Computed values

NaAlSi (P4/nmm) was studied in PBE+D3(BJ), where its formation enthalpy equals -0.11 eV atom⁻¹.